First-principles data

1. a free-standing (101) film of 4 cation layers cut from anatase (I41/amd) TiO2, in-plane lattice relaxed, with areas as cut, bare: PBEsol on r²SCAN+rVV10 geometries (remark: not checked against measurements; these methods wrongly put other TiO2 phases below rutile) total energy minus that of the bulk rutile (P42/mnm) phase 108.9 meV per cation, ΔE_bulk of the parent crystal vs. rutile (P42/mnm) -63.4 meV per cation